- wurtzite AlN in P63mc: mBJ computed largest spacing between adjacent energy levels near the Fermi level 5.210 eV, computed electronic gap between occupied and empty levels 5.210 eV; vs expt.: band gap 6.2 eV (2H, 300 K)
- BiSb$_{3}$Te$_{6}$, neutral missing Te atom (site 5 of 6) in a sheet, simulation box of 20 atoms: HSE computed largest spacing between adjacent energy levels near the Fermi level 0.679 eV, computed electronic gap between occupied and empty levels 0.679 eV
- TaNbO5 in P21/m, P substituting for O (next to 1 Nb and 1 Ta), 1 in 20: r²SCAN computed largest spacing between adjacent energy levels near the Fermi level 1.307 eV, computed electronic gap between occupied and empty levels 1.307 eV
- Na3SbSeS3 in R3m, Mo substituting for Sb, 1 in 4: HSE computed largest spacing between adjacent energy levels near the Fermi level 1.592 eV, computed electronic gap between occupied and empty levels 0.000 eV, total spin magnetic moment of the cell 1 μ_B, largest atomic spin magnetic moment 0.634 μ_B